DFT results

According to r²SCAN, α-Ta<sub>2</sub>C has a refractive index at 589 nm of 3.567 and a refractive index at 193 nm of 2.119. According to HSE06, rhombohedral In<sub>2</sub>Ga<sub>5</sub>P<sub>6</sub>Sb (R3m) (+2.25% (0001) biaxial strain, out-of-plane dimension fixed) has a mean distance to the nearest neighbour of 2.423 Å, a shortest distance from Sb to its first shell of neighbours of 2.580 Å and a longest distance from Sb to its first shell of neighbours of 2.831 Å. According to PBEsol, orthorhombic MgInCl<sub>5</sub> (Immm) has an electron effective mass of 0.34 electron masses. At the BEEF-vdW level, orthorhombic CrV<sub>2</sub>CN<sub>2</sub> (Fmmm) (+1% (001) biaxial strain, out-of-plane dimension fixed) shows a magnetic moment of 0.00 μB per atom. At the r²SCAN level, cubic VCd<sub>3</sub> (Pm-3m) (remark: not the ground state) shows a density of states within about 0.2 eV of the Fermi level of 0.636 states/eV per atom, a mean Fermi velocity of 4.981 10⁵ m/s, a spin polarisation near the Fermi level of 23.20 % and a largest spin moment on one atom of 2.708 μB. According to PET-OMat-S (machine-learned potential), orthorhombic Zr<sub>3</sub>B<sub>4</sub> (Immm) has a bulk modulus of 184 GPa. At the PBEsol+D3 level, orthorhombic SnO (Pmn2<sub>1</sub>) shows a theoretical band gap of 1.16 eV. Experimentally, SnO (P4/nmm) has a band gap of 0.7 eV. According to BEEF-vdW, trigonal SiSb<sub>4</sub>Se<sub>7</sub> (P-3m1) has a volume of 28.3 Å³ per atom. According to PBEsol, TiTa5Al2 (P-4m2) has a formation energy of -0.13 eV per atom. According to PET-OMAD-S (machine-learned potential), cubic SnSi<sub>5</sub>N<sub>8</sub> (F-43m) has a formation energy of -0.90 eV per atom. According to HSE06, Br$_{6}$Cs$_{2}$KY (No. 225) (+1.2% biaxial strain in the (001) plane) (remark: doubtful: two programs disagree under PBEsol) has an electron effective mass of 0.38 electron masses. According to PBEsol+DMFT, SrCaPd2O6 (Amm2) (-2.4% uniaxial strain along [010]) has a largest lasting moment of a d shell in the paramagnet of 0.028 μB and a largest instantaneous moment of a d shell of 1.114 μB.